Relaxed structures from a DFT study of SiH4 adsorbed on Si-terminated TaSi2(10-12) precovered with 9.2 Cl per nm²

They can include metastable forms and reference structures, such as a clean host or a free molecule. Learned potentials proposed many of the starting structures, and made any amorphous part.

A slab (Cl14H4Si61Ta27), relaxed in rev-vdW-DF2 with the first 45 atoms held:
106
Lattice="14.3049 0 0 -4.6427 10.6756 0 0 0 27.5" pbc="T T F"
Si 10.787 1.638 6
Si 6.519 2.264 6.038
Si -0.298 5.197 6
Si 9.74 5.822 6.038
Si 2.923 8.755 6
Si -1.344 9.381 6.038
Si 13.721 0.529 6.488
Si 2.636 4.087 6.488
Si 5.857 7.646 6.488
Ta 8.317 0.564 6.88
Si 4.068 1.101 6.86
Ta 11.538 4.123 6.88
Si 7.289 4.66 6.86
Ta 0.454 7.681 6.88
Si 10.509 8.218 6.86
Ta 0.257 3.004 7.31
Ta 3.478 6.563 7.31
Ta 6.698 10.121 7.31
Ta 1.67 0.107 7.74
Ta 4.891 3.665 7.74
Ta 8.112 7.224 7.74
Si 9.069 3.049 7.759
Si -2.015 6.607 7.759
Si 1.205 10.166 7.759
Si 12.182 1.921 8.132
Si 1.098 5.48 8.132
Si 4.319 9.038 8.132
Si 6.761 2.045 8.581
Si 2.493 2.671 8.62
Si 9.981 5.604 8.581
Si 5.714 6.229 8.62
Si -1.103 9.162 8.581
Si 8.935 9.788 8.62
Si 9.695 0.936 9.069
Si -1.389 4.494 9.069
Si 1.831 8.053 9.069
Si 0.042 1.508 9.442
Si 3.263 5.067 9.442
Si 6.483 8.625 9.442
Ta 4.291 0.971 9.461
Ta 7.512 4.53 9.461
Ta 10.733 8.088 9.461
Ta 10.536 3.411 9.891
Ta -0.548 6.97 9.891
Ta 2.672 10.528 9.891
Ta 11.943 0.515 10.303
Si 5.053 3.438 10.305
Ta 0.854 4.067 10.296
Si 8.265 7.022 10.312
Ta 4.089 7.611 10.321
Si -2.781 10.572 10.338
Si 8.183 2.309 10.685
Si 11.35 5.879 10.68
Si 0.312 9.435 10.689
Si 2.705 2.437 11.12
Si 4.901 10.208 11.146
Si 1.7 6.648 11.208
Si 9.149 9.595 11.236
Si 12.803 3.066 11.333
Si 5.888 5.986 11.264
Si 5.711 1.339 11.695
Si 8.892 4.933 11.693
Si -2.219 8.504 11.768
Ta 6.731 8.561 11.935
Ta 0.363 1.413 12.024
Ta 3.488 4.892 11.985
Si -0.855 5.464 12.033
Si 10.347 1.997 12.147
Si 2.461 9.047 12.176
Ta 6.545 3.755 12.395
Ta 9.744 7.363 12.388
Ta 3.391 0.221 12.456
Ta 7.988 0.867 12.821
Ta 0.061 7.986 12.796
Si 11.919 0.371 12.946
Ta 11.106 4.48 12.851
Si 4.445 7.853 12.882
Si 4.159 2.663 13.188
Si 1.159 5.282 13.156
Si 7.373 6.351 13.251
Si -3.676 9.941 13.262
Si 8.762 3.255 13.611
Si -2.25 6.771 13.639
Si 1.772 3.027 13.673
Si 1.066 10.305 13.698
Si 5.241 9.934 13.811
Si 13.441 1.601 14.246
Cl 4.048 6.165 14.186
Cl 9.422 8.634 14.625
Cl 5.568 3.242 14.808
Cl 12.615 3.561 14.796
Cl -2.09 10.247 14.843
Cl 1.018 6.864 14.86
Cl 9.716 4.584 15.061
Cl 8.402 1.674 15.253
Cl 7.07 6.405 15.337
Cl -2.182 6.945 15.741
Cl 1.944 3.135 15.787
Cl 5.54 9.541 15.846
Cl 1.166 10.239 15.796
Cl 13.633 0.867 16.17
H 10.794 1.977 17.393
H 11.622 4.179 18.017
H 9.258 3.658 18.244
Si 10.64 3.108 18.35
H 10.878 2.626 19.739

A slab (Cl14H4Si61Ta27), relaxed in rev-vdW-DF2 with the first 45 atoms held:
106
Lattice="14.3049 0 0 -4.6427 10.6756 0 0 0 27.5" pbc="T T F"
Si 10.787 1.638 6
Si 6.519 2.264 6.038
Si -0.298 5.197 6
Si 9.74 5.822 6.038
Si 2.923 8.755 6
Si -1.344 9.381 6.038
Si 13.721 0.529 6.488
Si 2.636 4.087 6.488
Si 5.857 7.646 6.488
Ta 8.317 0.564 6.88
Si 4.068 1.101 6.86
Ta 11.538 4.123 6.88
Si 7.289 4.66 6.86
Ta 0.454 7.681 6.88
Si 10.509 8.218 6.86
Ta 0.257 3.004 7.31
Ta 3.478 6.563 7.31
Ta 6.698 10.121 7.31
Ta 1.67 0.107 7.74
Ta 4.891 3.665 7.74
Ta 8.112 7.224 7.74
Si 9.069 3.049 7.759
Si -2.015 6.607 7.759
Si 1.205 10.166 7.759
Si 12.182 1.921 8.132
Si 1.098 5.48 8.132
Si 4.319 9.038 8.132
Si 6.761 2.045 8.581
Si 2.493 2.671 8.62
Si 9.981 5.604 8.581
Si 5.714 6.229 8.62
Si -1.103 9.162 8.581
Si 8.935 9.788 8.62
Si 9.695 0.936 9.069
Si -1.389 4.494 9.069
Si 1.831 8.053 9.069
Si 0.042 1.508 9.442
Si 3.263 5.067 9.442
Si 6.483 8.625 9.442
Ta 4.291 0.971 9.461
Ta 7.512 4.53 9.461
Ta 10.733 8.088 9.461
Ta 10.536 3.411 9.891
Ta -0.548 6.97 9.891
Ta 2.672 10.528 9.891
Ta 11.945 0.519 10.3
Si 5.048 3.44 10.301
Ta 0.852 4.069 10.289
Si 8.238 7.018 10.314
Si -2.785 10.568 10.317
Ta 4.086 7.638 10.361
Si 8.179 2.285 10.705
Si 11.345 5.867 10.684
Si 0.305 9.441 10.691
Si 2.699 2.429 11.1
Si 9.198 9.625 11.139
Si 1.712 6.653 11.213
Si 12.794 3.072 11.327
Si 5.868 5.98 11.281
Si 4.933 10.211 11.303
Si 8.932 4.891 11.642
Si 5.7 1.308 11.719
Si -2.184 8.474 11.712
Ta 0.348 1.416 11.977
Ta 3.462 4.869 11.975
Si -0.88 5.466 12.029
Ta 6.839 8.514 12.049
Si 2.43 9.036 12.104
Si 10.318 1.962 12.172
Ta 3.347 0.21 12.428
Ta 6.534 3.726 12.389
Ta 9.726 7.353 12.376
Ta 0.052 7.962 12.805
Si 11.961 0.369 12.919
Ta 7.93 0.853 12.916
Ta 11.117 4.454 12.858
Si 4.495 8.042 13.028
Si 1.133 5.288 13.131
Si 4.133 2.64 13.166
Si -3.706 9.901 13.172
Si 7.397 6.133 13.252
Si 1.765 3.02 13.623
Si 8.748 3.292 13.612
Si -2.342 6.804 13.645
Si 0.984 10.308 13.719
H 6.553 8.309 13.839
Cl 4.022 6.117 14.105
Si 8.339 8.74 14.136
Si 13.46 1.673 14.208
H 9.511 7.478 14.225
H 9.388 9.95 14.342
Si 4.146 9.705 14.665
Cl 5.489 3.275 14.772
Cl 12.643 3.605 14.792
Cl -2.238 10.172 14.798
Cl 0.907 6.784 14.868
Cl 9.774 4.605 15.057
Cl 8.267 1.889 15.311
Cl 6.993 6.166 15.351
H 8.149 8.636 15.6
Cl 1.953 3.162 15.737
Cl 5.35 0.036 15.773
Cl -2.304 7.008 15.754
Cl 5.883 10.203 15.771
Cl 13.689 0.977 16.156
Cl 3.158 8.706 16.205

A slab (Cl14H4Si61Ta27), relaxed in rev-vdW-DF2 with the first 45 atoms held:
106
Lattice="14.3049 0 0 -4.6427 10.6756 0 0 0 27.5" pbc="T T F"
Si 10.787 1.638 6
Si 6.519 2.264 6.038
Si -0.298 5.197 6
Si 9.74 5.822 6.038
Si 2.923 8.755 6
Si -1.344 9.381 6.038
Si 13.721 0.529 6.488
Si 2.636 4.087 6.488
Si 5.857 7.646 6.488
Ta 8.317 0.564 6.88
Si 4.068 1.101 6.86
Ta 11.538 4.123 6.88
Si 7.289 4.66 6.86
Ta 0.454 7.681 6.88
Si 10.509 8.218 6.86
Ta 0.257 3.004 7.31
Ta 3.478 6.563 7.31
Ta 6.698 10.121 7.31
Ta 1.67 0.107 7.74
Ta 4.891 3.665 7.74
Ta 8.112 7.224 7.74
Si 9.069 3.049 7.759
Si -2.015 6.607 7.759
Si 1.205 10.166 7.759
Si 12.182 1.921 8.132
Si 1.098 5.48 8.132
Si 4.319 9.038 8.132
Si 6.761 2.045 8.581
Si 2.493 2.671 8.62
Si 9.981 5.604 8.581
Si 5.714 6.229 8.62
Si -1.103 9.162 8.581
Si 8.935 9.788 8.62
Si 9.695 0.936 9.069
Si -1.389 4.494 9.069
Si 1.831 8.053 9.069
Si 0.042 1.508 9.442
Si 3.263 5.067 9.442
Si 6.483 8.625 9.442
Ta 4.291 0.971 9.461
Ta 7.512 4.53 9.461
Ta 10.733 8.088 9.461
Ta 10.536 3.411 9.891
Ta -0.548 6.97 9.891
Ta 2.672 10.528 9.891
Ta 11.951 0.521 10.306
Si 5.095 3.456 10.346
Ta 0.876 4.075 10.314
Si 8.269 7.012 10.334
Ta 4.095 7.643 10.295
Si -2.825 10.561 10.329
Si 8.162 2.32 10.676
Si 11.4 5.867 10.684
Si 0.31 9.42 10.705
Si 12.788 3.11 11.131
Si 2.687 2.429 11.19
Si 5.924 5.985 11.25
Si 9.124 9.573 11.236
Si 1.654 6.606 11.265
Si 4.882 10.179 11.315
Si 5.661 1.323 11.625
Si -2.144 8.44 11.639
Si 8.868 4.943 11.813
Ta 0.32 1.439 11.939
Ta 3.482 4.922 11.956
Ta 6.701 8.512 12.022
Si 10.268 1.911 12.105
Si 2.426 9.1 12.11
Si -0.714 5.529 12.164
Ta 9.811 7.349 12.409
Ta 3.325 0.228 12.458
Ta 6.568 3.704 12.555
Ta 7.851 0.981 12.824
Ta 11.222 4.425 12.801
Si 3.865 7.321 12.85
Si 12.317 0.936 12.866
Ta 0.047 7.989 12.85
Si 0.923 3.953 12.956
Si 4.144 2.746 13.135
Si 7.419 6.433 13.255
Si -3.676 9.921 13.313
Si -2.286 6.782 13.612
Si 9.047 3.243 13.709
Si 0.983 10.276 13.717
Si -1.097 2.935 13.831
H -1.991 9.984 13.865
Si 5.144 8.62 14.203
Cl 7.474 9.913 14.191
Si 2.538 5.195 14.254
Cl 6.433 2.116 14.656
H 3.795 2.768 14.736
Cl 6.297 5.19 14.683
Si 2.922 1.326 14.798
Cl 8.954 6.997 14.841
Cl 4.352 10.561 14.85
Cl 1.409 6.945 14.85
Cl -1.35 8.05 15.109
H 1.706 2.096 15.163
Cl 11.639 5.217 15.253
Cl -3.966 10.05 15.45
Cl 9.169 3.203 15.808
Cl 1.241 9.992 15.816
Cl -0.855 2.51 15.871
H 3.654 0.913 16.028
Cl 5.53 7.972 16.14
Cl 3.048 4.691 16.206

A slab (Cl14H4Si61Ta27), relaxed in rev-vdW-DF2 with the first 45 atoms held:
106
Lattice="14.3049 0 0 -4.6427 10.6756 0 0 0 27.5" pbc="T T F"
Si 10.787 1.638 6
Si 6.519 2.264 6.038
Si -0.298 5.197 6
Si 9.74 5.822 6.038
Si 2.923 8.755 6
Si -1.344 9.381 6.038
Si 13.721 0.529 6.488
Si 2.636 4.087 6.488
Si 5.857 7.646 6.488
Ta 8.317 0.564 6.88
Si 4.068 1.101 6.86
Ta 11.538 4.123 6.88
Si 7.289 4.66 6.86
Ta 0.454 7.681 6.88
Si 10.509 8.218 6.86
Ta 0.257 3.004 7.31
Ta 3.478 6.563 7.31
Ta 6.698 10.121 7.31
Ta 1.67 0.107 7.74
Ta 4.891 3.665 7.74
Ta 8.112 7.224 7.74
Si 9.069 3.049 7.759
Si -2.015 6.607 7.759
Si 1.205 10.166 7.759
Si 12.182 1.921 8.132
Si 1.098 5.48 8.132
Si 4.319 9.038 8.132
Si 6.761 2.045 8.581
Si 2.493 2.671 8.62
Si 9.981 5.604 8.581
Si 5.714 6.229 8.62
Si -1.103 9.162 8.581
Si 8.935 9.788 8.62
Si 9.695 0.936 9.069
Si -1.389 4.494 9.069
Si 1.831 8.053 9.069
Si 0.042 1.508 9.442
Si 3.263 5.067 9.442
Si 6.483 8.625 9.442
Ta 4.291 0.971 9.461
Ta 7.512 4.53 9.461
Ta 10.733 8.088 9.461
Ta 10.536 3.411 9.891
Ta -0.548 6.97 9.891
Ta 2.672 10.528 9.891
Ta 11.943 0.515 10.302
Si 5.054 3.438 10.305
Ta 0.854 4.067 10.295
Si 8.265 7.021 10.312
Ta 4.089 7.612 10.321
Si -2.781 10.573 10.338
Si 8.183 2.309 10.687
Si 11.349 5.879 10.68
Si 0.311 9.436 10.689
Si 2.704 2.436 11.12
Si 4.901 10.209 11.146
Si 1.701 6.649 11.207
Si 9.149 9.594 11.235
Si 12.803 3.068 11.333
Si 5.887 5.986 11.264
Si 5.711 1.338 11.696
Si 8.891 4.932 11.695
Si -2.22 8.504 11.768
Ta 6.732 8.561 11.935
Ta 0.36 1.412 12.025
Ta 3.488 4.892 11.984
Si -0.856 5.465 12.032
Si 10.347 1.997 12.149
Si 2.459 9.047 12.175
Ta 6.545 3.754 12.396
Ta 9.743 7.363 12.389
Ta 3.391 0.221 12.457
Ta 7.989 0.866 12.825
Ta 0.061 7.986 12.795
Si 11.928 0.374 12.938
Ta 11.106 4.48 12.853
Si 4.446 7.863 12.884
Si 4.16 2.663 13.189
Si 1.158 5.278 13.154
Si 7.372 6.351 13.251
Si -3.676 9.941 13.262
Si 8.762 3.254 13.614
Si -2.251 6.771 13.639
Si 1.772 3.024 13.672
Si 1.067 10.303 13.699
Si 5.253 9.941 13.812
Si 13.442 1.606 14.248
Cl 4.049 6.165 14.177
Cl 9.422 8.634 14.626
Cl 5.565 3.245 14.81
Cl 12.616 3.564 14.8
Cl -2.091 10.25 14.844
Cl 1.016 6.858 14.857
Cl 9.716 4.576 15.067
Cl 8.401 1.671 15.26
Cl 7.065 6.404 15.337
Cl -2.178 6.952 15.74
Cl 1.941 3.13 15.786
Cl 5.579 9.558 15.844
Cl 1.167 10.227 15.797
Cl 13.615 0.868 16.171
H 3.284 7.651 17.16
H 4.316 5.453 17.306
Si 3.388 6.409 17.977
H 2.041 5.783 18.101
H 3.913 6.743 19.33

A slab (Cl14H4Si61Ta27), relaxed in rev-vdW-DF2 with the first 45 atoms held:
106
Lattice="14.3049 0 0 -4.6427 10.6756 0 0 0 27.5" pbc="T T F"
Si 10.787 1.638 6
Si 6.519 2.264 6.038
Si -0.298 5.197 6
Si 9.74 5.822 6.038
Si 2.923 8.755 6
Si -1.344 9.381 6.038
Si 13.721 0.529 6.488
Si 2.636 4.087 6.488
Si 5.857 7.646 6.488
Ta 8.317 0.564 6.88
Si 4.068 1.101 6.86
Ta 11.538 4.123 6.88
Si 7.289 4.66 6.86
Ta 0.454 7.681 6.88
Si 10.509 8.218 6.86
Ta 0.257 3.004 7.31
Ta 3.478 6.563 7.31
Ta 6.698 10.121 7.31
Ta 1.67 0.107 7.74
Ta 4.891 3.665 7.74
Ta 8.112 7.224 7.74
Si 9.069 3.049 7.759
Si -2.015 6.607 7.759
Si 1.205 10.166 7.759
Si 12.182 1.921 8.132
Si 1.098 5.48 8.132
Si 4.319 9.038 8.132
Si 6.761 2.045 8.581
Si 2.493 2.671 8.62
Si 9.981 5.604 8.581
Si 5.714 6.229 8.62
Si -1.103 9.162 8.581
Si 8.935 9.788 8.62
Si 9.695 0.936 9.069
Si -1.389 4.494 9.069
Si 1.831 8.053 9.069
Si 0.042 1.508 9.442
Si 3.263 5.067 9.442
Si 6.483 8.625 9.442
Ta 4.291 0.971 9.461
Ta 7.512 4.53 9.461
Ta 10.733 8.088 9.461
Ta 10.536 3.411 9.891
Ta -0.548 6.97 9.891
Ta 2.672 10.528 9.891
Ta 11.947 0.492 10.242
Si 5.046 3.485 10.341
Ta 0.874 4.088 10.286
Ta 4.098 7.615 10.313
Si -2.81 10.569 10.339
Si 8.295 7.002 10.359
Si 8.192 2.34 10.657
Si 11.392 5.87 10.69
Si 0.294 9.443 10.676
Si 4.936 10.227 11.111
Si 2.665 2.441 11.239
Si 1.695 6.637 11.213
Si 9.147 9.526 11.234
Si 12.77 3.067 11.264
Si 5.907 5.993 11.291
Si 5.663 1.41 11.695
Si 8.868 4.866 11.682
Si -2.226 8.444 11.735
Ta 6.753 8.575 11.938
Ta 3.452 4.936 11.992
Ta 0.217 1.401 12.074
Si 10.421 1.902 12.108
Si -0.744 5.391 12.123
Si 2.486 8.966 12.099
Ta 3.342 0.185 12.454
Ta 6.6 3.749 12.489
Ta 9.797 7.245 12.559
Ta 7.956 0.859 12.69
Ta 11.124 4.491 12.815
Si 12.119 0.35 12.859
Si 1.098 3.819 12.889
Si 4.494 7.963 12.891
Ta 0.052 8.068 12.865
Si -3.672 9.946 13.141
Si 4.066 2.746 13.28
Si 7.369 6.451 13.29
Si 1.104 10.362 13.399
Si 9.013 2.966 13.708
Si -2.053 6.731 13.695
Si 5.279 10.15 13.765
Si 1.207 5.945 13.873
Cl 4.011 6.257 14.174
H 3.133 0.468 14.287
Si -0.482 1.82 14.56
Cl 9.698 5.605 14.619
H 0.062 8.227 14.725
Cl 9.736 8.761 14.695
Cl 12.437 3.55 14.832
Cl 6.526 3.935 14.857
Si -1.001 9.608 14.854
Cl 6.823 0.555 15.026
Cl 6.967 6.947 15.307
Cl 3.788 2.775 15.357
H -2.223 9.203 15.58
Cl 12.595 0.521 15.732
Cl 9.381 2.642 15.753
Cl -1.938 6.589 15.811
Cl 5.155 9.649 15.802
Cl 1.407 5.68 15.931
H -0.133 10.215 15.904
Cl 0.808 2.277 16.126

A slab (Cl14H4Si61Ta27), relaxed in rev-vdW-DF2 with the first 45 atoms held:
106
Lattice="14.3049 0 0 -4.6427 10.6756 0 0 0 25" pbc="T T F"
Si 10.787 1.638 6
Si 6.519 2.264 6.038
Si -0.298 5.197 6
Si 9.74 5.822 6.038
Si 2.923 8.755 6
Si -1.344 9.381 6.038
Si 13.721 0.529 6.488
Si 2.636 4.087 6.488
Si 5.857 7.646 6.488
Ta 8.317 0.564 6.88
Si 4.068 1.101 6.86
Ta 11.538 4.123 6.88
Si 7.289 4.66 6.86
Ta 0.454 7.681 6.88
Si 10.509 8.218 6.86
Ta 0.257 3.004 7.31
Ta 3.478 6.563 7.31
Ta 6.698 10.121 7.31
Ta 1.67 0.107 7.74
Ta 4.891 3.665 7.74
Ta 8.112 7.224 7.74
Si 9.069 3.049 7.759
Si -2.015 6.607 7.759
Si 1.205 10.166 7.759
Si 12.182 1.921 8.132
Si 1.098 5.48 8.132
Si 4.319 9.038 8.132
Si 6.761 2.045 8.581
Si 2.493 2.671 8.62
Si 9.981 5.604 8.581
Si 5.714 6.229 8.62
Si -1.103 9.162 8.581
Si 8.935 9.788 8.62
Si 9.695 0.936 9.069
Si -1.389 4.494 9.069
Si 1.831 8.053 9.069
Si 0.042 1.508 9.442
Si 3.263 5.067 9.442
Si 6.483 8.625 9.442
Ta 4.291 0.971 9.461
Ta 7.512 4.53 9.461
Ta 10.733 8.088 9.461
Ta 10.536 3.411 9.891
Ta -0.548 6.97 9.891
Ta 2.672 10.528 9.891
Ta 11.947 0.521 10.309
Si 5.054 3.439 10.335
Ta 0.867 4.066 10.321
Si 8.264 7.011 10.32
Ta 4.087 7.615 10.316
Si -2.755 10.574 10.348
Si 8.183 2.32 10.696
Si 11.351 5.876 10.681
Si 0.317 9.431 10.681
Si 4.907 10.216 11.139
Si 2.729 2.42 11.202
Si 1.709 6.674 11.157
Si 9.114 9.584 11.216
Si 12.795 3.064 11.324
Si 5.901 5.988 11.259
Si 5.707 1.314 11.73
Si 8.883 4.946 11.699
Si -2.204 8.449 11.651
Ta 6.724 8.556 11.921
Ta 0.383 1.457 12.014
Ta 3.458 4.933 12.026
Si 10.367 1.986 12.128
Si -0.87 5.459 12.051
Si 2.462 9.003 12.118
Ta 9.78 7.368 12.384
Ta 3.43 0.125 12.541
Ta 6.56 3.772 12.487
Ta 8.009 0.879 12.809
Ta 11.091 4.466 12.836
Ta 0.006 8.073 12.841
Si 4.454 7.847 12.865
Si 11.875 0.311 12.979
Si 4.261 2.778 13.111
Si -3.71 9.907 13.093
Si 1.172 5.602 13.186
Si 7.406 6.438 13.273
Si 1.5 3.329 13.506
Si 8.823 3.243 13.613
Si -2.23 6.708 13.678
Si 1.295 10.292 13.742
Si 5.204 9.891 13.811
H 6.43 4.629 14.123
Si 13.41 1.546 14.224
Cl 4.064 6.225 14.229
Cl 9.644 8.688 14.65
Cl -1.423 9.255 14.633
Cl 3.583 1.511 14.741
Cl 12.425 3.402 14.811
Cl 1.048 6.931 14.924
Cl 9.655 4.697 15.027
Cl 8.733 1.682 15.237
Si 6.069 3.555 15.402
Cl 7.165 6.763 15.355
H 6.05 2.091 15.603
Cl 1.486 3.63 15.645
H 4.75 4.124 15.805
Cl -2.149 6.536 15.8
Cl 1.496 10.08 15.838
Cl 5.414 9.506 15.86
Cl 13.778 0.857 16.145
H 7.139 4.132 16.253
